monoclinic WTiO5 (P2_1/c, no. 14) | r²SCAN+U | volume 11.2 Å³ per atom